With Boltzmann equation in r2SCAN+rVV10, we obtain for Sn₃PbSe₄ (P2₁/m) (temperature: 300) an orientation-averaged phonon thermal conductivity at room temperature from r²SCAN Boltzmann transport calculations of 1.15 W/mK, a smallest eigenvalue of the κL tensor at room temperature (r2SCAN-BTE) of 0.68 W/mK, a ratio of κL in the most conductive direction to that in the least conductive at room temperature (Boltzmann transport, r²SCAN) of 2.62, a mean relative phonon linewidth at room temperature (BTE, r2SCAN) of 2.16 % and a ratio of coherence conductivity κc to total lattice thermal conductivity κL at room temperature (BTE with the r2SCAN functional) of 11.66 %.